Ni8Co3Mn3O16 (space group C2/m) was studied in r2SCAN+U, where its volume equals 9.9 Å³ per atom.